LiCaNi3Ga (P63mc, hexagonal) by PBE → crystal density 5.46 g/cm3, decomposition energy (negative if stable) 12 meV atom⁻¹, E_coh per atom 3.68 eV atom⁻¹, D(E_F) 0.57 per eV per atom
CoMn2O6 (P42/mnm, tetragonal) by r2SCAN+U → crystal density 5.42 g/cm3